Calculated properties

BaPdZnAl(11-20) surface (space group R3m), d_slab = 8.7 Å; DFT (LDA); workfunction 2.87 eV
Bi2AsS (space group R-3m), (11-20) surface, 6.0 Å film; DFT (LDA); workfunction 4.70 eV
NbAs2 (niobium diarsenide) (space group C2/m), (100) slab, d_slab = 8.1 Å; SCAN; workfunction 4.75 eV
Au2Ag3Zn6, (001) film, about 10 Å thick (on the ordered crystal's own axes), with Cu for the outermost Au; hybrid DFT (HSE06); workfunction 4.31 eV
La3PAs2(010) surface (space group Immm), d_slab = 12.1 Å; WC; workfunction 3.52 eV
V2Te3, Te-site Bi (Bi_{Te}) (site 1 of 3) in a sheet, 5.56% Bi-doped; optB88-vdW; workfunction 4.64 eV
Ti3CuZn2(110) surface (space group P4/mmm), d_slab = 7.8 Å; HSE03; workfunction 3.93 eV
V4FeGe3(100) surface (space group I4/mcm), d_slab = 9.4 Å; r2SCAN+rVV10 (remark: doubtful); workfunction 4.60 eV